First-principles data

With r2SCAN+rVV10, we obtain for the reaction Al-N + H2S → Al-SH + H-N of one molecule with one Al-N bond in glassy AlN (for the bond with the lowest-energy transition state found) (remark: barely checked against measurements; a learned potential made the glass; probably about 0.2 eV too low, to judge by coupled cluster on molecules; the search is unsure in glasses with a metal; the molecule may have easier ways to react; the attacked bond doesn't fully break) an Ea (from the molecule's lowest state next to the bond) of 0.59 eV.